According to r2SCAN+D4, rutile MgF2 in P42/mnm, no. 136 has a highest phonon frequency as q → 0 including the nonanalytic term of 629 cm^-1.

According to r2SCAN, harmonic, K3GdF6 in P21/c, no. 14 (remark: with Born charges and ε∞ in PBEsol) has a highest phonon frequency as q → 0 including the nonanalytic term of 459 cm^-1.

According to HSE06+D3, MgAl2O4 spinel has a highest phonon frequency as q → 0 including the nonanalytic term of 879 cm^-1.

At the DFT-PBE level, KTaO3 in Pm-3m shows a highest phonon frequency as q → 0 including the nonanalytic term of 759 cm^-1.